Calculated properties

r2SCAN+rVV10 predicts that Pt(MeCp)Me3 adsorbed on amorphous InGaZnO4 with 6.9 OH per nm² (coverage 0.86 per nm², intact) (remark: one small patch, and a learned potential made the glass; the surface is metastable, as it has a lower form) has an adsorption-induced deformation energy of the surface of 0.11 eV, a deformation energy of the adsorbate of 0.05 eV, an interaction energy of the deformed adsorbate and surface of -1.09 eV and a nonlocal correlation contribution to the adsorption energy (dispersion) of -0.54 eV.